an isolated pair of neutral Cr and Ru atoms, lowest electronic state found, classical scattering by the repulsive part of the potential, Ru striking Cr at rest, by laboratory energy by scalar-relativistic r2SCAN (remark: not checked against measurements) → Sn at 294 eV 472 eV Å², Sn at 883 eV 927 eV Å², Sn at 2944 eV 1780 eV Å², Sn at 8831 eV 2810 eV Å²
Sr–Nb pair (neutral atoms, isolated), classical trajectories on the repulsive branch of the lowest potential curve found, Nb impinging on stationary Sr, laboratory impact energy by scalar-relativistic r2SCAN (remark: not checked against measurements) → Sn at 206 eV 505 eV Å², Sn at 618 eV 956 eV Å², Sn at 2060 eV 1700 eV Å², Sn at 6181 eV 2650 eV Å²
Kr–Ru pair (neutral atoms, isolated), classical trajectories on the repulsive branch of the lowest potential curve found, Kr impinging on stationary Ru, laboratory impact energy by scalar-relativistic r2SCAN (remark: not checked against measurements) → Sn at 183 eV 424 eV Å², Sn at 549 eV 817 eV Å², Sn at 1829 eV 1490 eV Å², Sn at 5487 eV 2330 eV Å²
Ca–Co pair (neutral atoms, isolated), classical trajectories on the repulsive branch of the lowest potential curve found, Ca impinging on stationary Co, laboratory impact energy by scalar-relativistic r2SCAN (remark: not checked against measurements) → Sn at 168 eV 236 eV Å², Sn at 504 eV 437 eV Å², Sn at 1680 eV 798 eV Å², Sn at 5040 eV 1170 eV Å²
F–Si pair (neutral atoms, isolated), classical trajectories on the repulsive branch of the lowest potential curve found, Si impinging on stationary F, laboratory impact energy by scalar-relativistic r2SCAN (remark: not checked against measurements) → Sn at 248 eV 248 eV Å², Sn at 743 eV 418 eV Å², Sn at 2478 eV 570 eV Å², Sn at 7435 eV 683 eV Å²
S–Co pair (neutral atoms, isolated), classical trajectories on the repulsive branch of the lowest potential curve found, Co impinging on stationary S, laboratory impact energy by scalar-relativistic r2SCAN (remark: not checked against measurements) → Sn at 284 eV 368 eV Å², Sn at 851 eV 682 eV Å², Sn at 2838 eV 1180 eV Å², Sn at 8515 eV 1660 eV Å²
an isolated pair of neutral Na and Rh atoms, lowest electronic state found, classical scattering by the repulsive part of the potential, Rh striking Na at rest, by laboratory energy by scalar-relativistic r2SCAN (remark: not checked against measurements) → Sn at 548 eV 547 eV Å², Sn at 1643 eV 972 eV Å², Sn at 5476 eV 1610 eV Å², Sn at 16428 eV 2280 eV Å²
C–S pair (neutral atoms, isolated), classical trajectories on the repulsive branch of the lowest potential curve found, S impinging on stationary C, laboratory impact energy by scalar-relativistic r2SCAN (remark: not checked against measurements) → Sn at 367 eV 286 eV Å², Sn at 1101 eV 438 eV Å², Sn at 3669 eV 592 eV Å²
Sr–Ru pair (neutral atoms, isolated), classical trajectories on the repulsive branch of the lowest potential curve found, Ru impinging on stationary Sr, laboratory impact energy by scalar-relativistic r2SCAN (remark: not checked against measurements) → Sn at 215 eV 485 eV Å², Sn at 646 eV 964 eV Å², Sn at 2154 eV 1830 eV Å², Sn at 6461 eV 2850 eV Å²
Mg–Ba pair (neutral atoms, isolated), classical trajectories on the repulsive branch of the lowest potential curve found, Ba impinging on stationary Mg, laboratory impact energy by scalar-relativistic r2SCAN (remark: not checked against measurements) → Sn at 665 eV 745 eV Å², Sn at 1995 eV 1220 eV Å², Sn at 6650 eV 2020 eV Å², Sn at 19950 eV 2840 eV Å²
Br–Au pair (neutral atoms, isolated), classical trajectories on the repulsive branch of the lowest potential curve found, Br impinging on stationary Au, laboratory impact energy by scalar-relativistic r2SCAN (remark: not checked against measurements) → Sn at 141 eV 284 eV Å², Sn at 422 eV 562 eV Å², Sn at 1406 eV 1080 eV Å², Sn at 4217 eV 1780 eV Å²
Kr–Rh pair (neutral atoms, isolated), classical trajectories on the repulsive branch of the lowest potential curve found, Rh impinging on stationary Kr, laboratory impact energy by scalar-relativistic r2SCAN (remark: not checked against measurements) → Sn at 223 eV 510 eV Å², Sn at 668 eV 990 eV Å², Sn at 2228 eV 1840 eV Å², Sn at 6684 eV 2870 eV Å²
B–Ni pair (neutral atoms, isolated), classical trajectories on the repulsive branch of the lowest potential curve found, B impinging on stationary Ni, laboratory impact energy by scalar-relativistic r2SCAN (remark: not checked against measurements) → Sn at 118 eV 53.2 eV Å², Sn at 355 eV 92.7 eV Å², Sn at 1184 eV 138 eV Å², Sn at 3553 eV 168 eV Å²
Ba–W pair (neutral atoms, isolated), classical trajectories on the repulsive branch of the lowest potential curve found, Ba impinging on stationary W, laboratory impact energy by scalar-relativistic r2SCAN (remark: not checked against measurements) → Sn at 175 eV 491 eV Å², Sn at 524 eV 966 eV Å², Sn at 1747 eV 1860 eV Å², Sn at 5241 eV 3140 eV Å²
an isolated pair of neutral Os and Pt atoms, lowest electronic state found, classical scattering by the repulsive part of the potential, Os striking Pt at rest, by laboratory energy by scalar-relativistic r2SCAN (remark: not checked against measurements) → Sn at 198 eV 524 eV Å², Sn at 593 eV 1080 eV Å², Sn at 1975 eV 2200 eV Å², Sn at 5925 eV 3900 eV Å²
an isolated pair of neutral Mo and Au atoms, lowest electronic state found, classical scattering by the repulsive part of the potential, Mo striking Au at rest, by laboratory energy by scalar-relativistic r2SCAN (remark: not checked against measurements) → Sn at 149 eV 341 eV Å², Sn at 446 eV 673 eV Å², Sn at 1487 eV 1320 eV Å², Sn at 4461 eV 2230 eV Å²
Ag–Hg pair (neutral atoms, isolated), classical trajectories on the repulsive branch of the lowest potential curve found, Hg impinging on stationary Ag, laboratory impact energy by scalar-relativistic r2SCAN (remark: not checked against measurements) → Sn at 286 eV 749 eV Å², Sn at 858 eV 1460 eV Å², Sn at 2860 eV 2790 eV Å², Sn at 8579 eV 4720 eV Å²
F–Na pair (neutral atoms, isolated), classical trajectories on the repulsive branch of the lowest potential curve found, F impinging on stationary Na, laboratory impact energy by scalar-relativistic r2SCAN (remark: not checked against measurements) → Sn at 183 eV 171 eV Å², Sn at 548 eV 253 eV Å², Sn at 1826 eV 368 eV Å², Sn at 5479 eV 425 eV Å²
F–Se pair (neutral atoms, isolated), classical trajectories on the repulsive branch of the lowest potential curve found, F impinging on stationary Se, laboratory impact energy by scalar-relativistic r2SCAN (remark: not checked against measurements) → Sn at 124 eV 99.9 eV Å², Sn at 372 eV 184 eV Å², Sn at 1241 eV 292 eV Å², Sn at 3722 eV 395 eV Å²
Cu–Ta pair (neutral atoms, isolated), classical trajectories on the repulsive branch of the lowest potential curve found, Cu impinging on stationary Ta, laboratory impact energy by scalar-relativistic r2SCAN (remark: not checked against measurements) → Sn at 135 eV 214 eV Å², Sn at 405 eV 419 eV Å², Sn at 1351 eV 817 eV Å², Sn at 4054 eV 1380 eV Å²
B–As pair (neutral atoms, isolated), classical trajectories on the repulsive branch of the lowest potential curve found, B impinging on stationary As, laboratory impact energy by scalar-relativistic r2SCAN (remark: not checked against measurements) → Sn at 114 eV 53.3 eV Å², Sn at 343 eV 85.5 eV Å², Sn at 1144 eV 130 eV Å², Sn at 3433 eV 156 eV Å²
an isolated pair of neutral N and V atoms, lowest electronic state found, classical scattering by the repulsive part of the potential, V striking N at rest, by laboratory energy by scalar-relativistic r2SCAN (remark: not checked against measurements) → Sn at 464 eV 298 eV Å², Sn at 1391 eV 536 eV Å², Sn at 4637 eV 833 eV Å², Sn at 13911 eV 1010 eV Å²
an isolated pair of neutral V and Pt atoms, lowest electronic state found, classical scattering by the repulsive part of the potential, V striking Pt at rest, by laboratory energy by scalar-relativistic r2SCAN (remark: not checked against measurements) → Sn at 126 eV 170 eV Å², Sn at 378 eV 335 eV Å², Sn at 1261 eV 645 eV Å², Sn at 3783 eV 1050 eV Å²
S–Ca pair (neutral atoms, isolated), classical trajectories on the repulsive branch of the lowest potential curve found, Ca impinging on stationary S, laboratory impact energy by scalar-relativistic r2SCAN (remark: not checked against measurements) → Sn at 225 eV 375 eV Å², Sn at 675 eV 654 eV Å², Sn at 2250 eV 961 eV Å², Sn at 6750 eV 1250 eV Å²